{"formula": "Pt1 Ru1 Ti2", "sg": "P4/mmm", "xc": "r²SCAN", "states at Fermi level with spin-orbit coupling [per eV per atom]": 1.03, "cohesive energy with spin-orbit coupling [eV/atom]": 5.95}
{"formula": "La8 P1 S3 Te4", "sg": "R-3m", "xc": "r²SCAN+rVV10", "states at Fermi level with spin-orbit coupling [per eV per atom]": 0.35}
{"formula": "Mn6RhPt", "sg": "P4/mmm", "xc": "r²SCAN", "states at Fermi level with spin-orbit coupling [per eV per atom]": 0.39, "cohesive energy with spin-orbit coupling [eV/atom]": 4.11}
{"formula": "Tl2NiPt3Se6", "sg": "P-3m1", "xc": "r²SCAN", "states at Fermi level with spin-orbit coupling [per eV per atom]": 0.008}
{"formula": "Ba2 Ca1 Pd4 Sn3", "sg": "P-4m2", "xc": "r²SCAN", "states at Fermi level with spin-orbit coupling [per eV per atom]": 0.62}
{"formula": "Ag1 Ba2 Sn4 Zn3", "sg": "P-4m2", "xc": "r²SCAN", "states at Fermi level with spin-orbit coupling [per eV per atom]": 0.29}
{"formula": "Ni2 Pt1 Rh1", "sg": "P4/mmm", "xc": "r²SCAN", "states at Fermi level with spin-orbit coupling [per eV per atom]": 1.12, "cohesive energy with spin-orbit coupling [eV/atom]": 4.92}
{"formula": "Cu2 Hf2 In1", "sg": "P4/mbm", "xc": "r²SCAN", "states at Fermi level with spin-orbit coupling [per eV per atom]": 0.53}